MnAl [Pm$\bar{3}$m], Ni substitutional on Mn ($\mathrm{Ni_{Mn}}$), 1 out of 16
functional: DFT-r2SCAN
density of states within about 0.4 eV of the Fermi level: 0.500 states/eV per atom
spin polarisation near the Fermi level: -35.81 %
net spin moment of the cell: 48.52 μB
largest spin moment on one atom: 3.428 μB

Hf$_{2}$Ti$_{3}$Si$_{4}$ [P2$_{1}$/c], vanadium substitutional on Hf, 1 out of 8
functional: r2SCAN+SOC
density of states within about 0.4 eV of the Fermi level: 0.532 states/eV per atom

MgYCu$_{2}$ [Fm$\bar{3}$m], La substitutional on Y ($\mathrm{La_{Y}}$), 1 out of 8
functional: DFT-PBEsol
density of states within about 0.4 eV of the Fermi level: 0.643 states/eV per atom

Sn$_{2}$Si$_{5}$C$_{4}$Ge$_{3}$ [P1]
functional: DFT-HSE06
density of states within about 0.4 eV of the Fermi level: 0.089 states/eV per atom

Mn$_{4}$AuC$_{2}$As [P$\bar{6}$m2], Ti substitutional on Mn ($\mathrm{Ti_{Mn}}$) (site 1 of 2), 1 out of 16
functional: r2SCAN+rVV10
density of states within about 0.4 eV of the Fermi level: 0.394 states/eV per atom
spin polarisation near the Fermi level: -14.53 %
net spin moment of the cell: 38.16 μB
largest spin moment on one atom: 2.848 μB

ScAl$_{2}$Si [P4/mmm]
functional: DFT-r2SCAN
density of states within about 0.4 eV of the Fermi level: 0.376 states/eV per atom

WV2O5N [Cm], middle pair
functional: HSEsol
density of states within about 0.4 eV of the Fermi level: 0.002 states/eV per atom
net spin moment of the cell: 6 μB
largest spin moment on one atom: 1.626 μB

RuCo$_{2}$Ni [P$\bar{6}$m2], In substitutional on Ru ($\mathrm{In_{Ru}}$), 1 out of 9
functional: DFT-r2SCAN
density of states within about 0.4 eV of the Fermi level: 0.968 states/eV per atom
spin polarisation near the Fermi level: -34.51 %
net spin moment of the cell: 44.13 μB
largest spin moment on one atom: 2.000 μB

In$_{3}$Te$_{4}$ [P$\bar{4}$3m], Pb substitutional on In ($\mathrm{Pb_{In}}$), 1 out of 12
functional: r2SCAN+D3(BJ)
density of states within about 0.4 eV of the Fermi level: 0.429 states/eV per atom

Nb$_{4}$BC [Fdd2]
functional: SG4
density of states within about 0.4 eV of the Fermi level: 0.646 states/eV per atom

Ta3WS7Se [Cm]
functional: r2SCAN+D3(BJ)
density of states within about 0.4 eV of the Fermi level: 0.485 states/eV per atom

Ti$_{5}$TaIn$_{4}$ [P4/mmm], neutral interstitial C ($\mathrm{C_{i}}$), calculated in a cell of 40 atoms
functional: optPBE-vdW
density of states within about 0.4 eV of the Fermi level: 0.927 states/eV per atom

Ga$_{2}$Al$_{3}$N$_{4}$P [R3m], As substitutional on N ($\mathrm{As_{N}}$) (site 3 of 4), 1 out of 12
functional: r2SCAN-L
density of states within about 0.4 eV of the Fermi level: 0.053 states/eV per atom

Li$_{2}$HgHF$_{6}$ [C2/m], neutral Li interstitial ($\mathrm{Li_{i}}$), calculated in a cell of 30 atoms
functional: DFT (LDA)
density of states within about 0.4 eV of the Fermi level: 0.205 states/eV per atom

Sc$_{3}$Ir$_{2}$Cu [P4/mmm]
functional: DFT-PBEsol
density of states within about 0.4 eV of the Fermi level: 0.496 states/eV per atom

Ni5Cu3In4 [P3m1], Cd substituting for In (next to 3 Cu, 3 In and 8 Ni), 1 in 12
functional: DFT-r2SCAN
density of states within about 0.4 eV of the Fermi level: 0.535 states/eV per atom

1T-NbS$_{2}$, Pt substitutional on Nb ($\mathrm{Pt_{Nb}}$), 1 out of 9
functional: rVV10
density of states within about 0.4 eV of the Fermi level: 0.522 states/eV per atom

TiSnSb [Fddd]
functional: DFT-PBEsol
density of states within about 0.4 eV of the Fermi level: 0.632 states/eV per atom

CaPt$_{2}$In [P6$_{3}$/mmc]
functional: optB88-vdW
density of states within about 0.4 eV of the Fermi level: 0.410 states/eV per atom

PtPdAgGa [P4mm], Pb substituting for Ga, 1 in 8
functional: r2SCAN+SOC
density of states within about 0.4 eV of the Fermi level: 0.275 states/eV per atom

AlPtNi12Cu2 [I4/mmm]
functional: DFT-PBEsol
density of states within about 0.4 eV of the Fermi level: 1.294 states/eV per atom
spin polarisation near the Fermi level: -36.01 %
largest spin moment on one atom: 0.507 μB
energy of mixing from PtNi6Cu and AlNi6Cu in the P4/mmm structure: -8.327 meV/atom

L12-ordered CoPt$_{3}$, Bi substitutional on Pt ($\mathrm{Bi_{Pt}}$), 1 out of 24
functional: DFT-HSE06
density of states within about 0.4 eV of the Fermi level: 0.468 states/eV per atom
spin polarisation near the Fermi level: 0.07 %
net spin moment of the cell: 25.42 μB
largest spin moment on one atom: 2.499 μB

Sr2Pt3AuGa4 [C222], Al substituting for Ga (site 1 of 3), 1 in 12
functional: DFT-PBEsol
density of states within about 0.4 eV of the Fermi level: 0.493 states/eV per atom

Nb$_{2}$Mo$_{4}$IrAl [Pm], neutral Al vacancy ($\mathrm{V_{Al}}$), calculated in a cell of 32 atoms
functional: DFT-r2SCAN
density of states within about 0.4 eV of the Fermi level: 0.963 states/eV per atom

IrGe$_{2}$ [Fm$\bar{3}$m], Si substitutional on Ge ($\mathrm{Si_{Ge}}$), 1 out of 16
functional: r2SCAN+SOC
density of states within about 0.4 eV of the Fermi level: 0.417 states/eV per atom

Zr2Al2Si2C5 [R-3m], neutral Si-on-Zr antisite, 33-atom cell
functional: DFT-HSE06
density of states within about 0.4 eV of the Fermi level: 0.124 states/eV per atom

Zr$_{5}$Ir$_{3}$ [P6$_{3}$/mcm]
functional: r2SCAN+rVV10
density of states within about 0.4 eV of the Fermi level: 0.803 states/eV per atom

SnSi$_{4}$C$_{3}$Ge$_{2}$ [P3m1], neutral antisite Si on the C sublattice ($\mathrm{Si_{C}}$) (next to 3 Si and 1 Sn), calculated in a cell of 30 atoms
functional: rev-vdW-DF2
density of states within about 0.4 eV of the Fermi level: 0.143 states/eV per atom

Pt5Se8Te2 [P-1]
functional: r2SCAN+D3(BJ)
density of states within about 0.4 eV of the Fermi level: 0.263 states/eV per atom

Zr6SnBi2 [P31m], neutral Bi-on-Zr antisite (4-fold site), 27-atom cell
functional: DFT (LDA)
density of states within about 0.4 eV of the Fermi level: 0.691 states/eV per atom

PtCu6Zn [P4/mmm], neutral Cu vacancy (site 1 of 2), 32-atom cell
functional: r2SCAN+SOC
density of states within about 0.4 eV of the Fermi level: 0.279 states/eV per atom

TaMoSi [P-62m], As substituting for Si (6-fold site), 1 in 9
functional: mBEEF
density of states within about 0.4 eV of the Fermi level: 0.321 states/eV per atom